DFT results

r2SCAN run on cubic Cs2NbSbO6 (space group Fm-3m) (remark: doubtful: the cell and its end members may not have kept one structure) finished: ΔE_mix vs. Pm-3m CsSbO3 and Pm-3m CsNbO3 = -35.80 meV atom⁻¹